compound & case & theory & hole mass (harmonic mean over directions) [m_e] \\
\hline
B2 CsH & +1.5% shear deformation between [110] and [001] & DFT-r2SCAN & 0.532 \\